Calculated properties

## Cd₄S₃Se (P3m1, No. 156)
RPBE results
mean atomic volume: 28.0 Å³/atom

## MoNb₆N₇ (R3̄m, No. 166)
PET-OMat-S (machine-learned potential) results
mean atomic volume: 10.9 Å³/atom